First-principles data

## SrB6 in Pm-3m, -2.25% uniaxial strain along [110], other dimensions held
GGA-PBEsol results
energy relative to the unstrained cell: 5.034 meV/atom
uniaxial stress, positive in tension: -6.959 GPa

## ScCoZn in Imma, -1% biaxial strain in the (100) plane
SevenNet-0 (machine-learned potential) results
energy relative to the unstrained cell: 1.317 meV/atom
mean in-plane stress, positive in tension: -1.428 GPa